r2SCAN run on Sc5Zr5Ga6 [Amm2], (110) surface finished: E_surf = 1.55 J/m2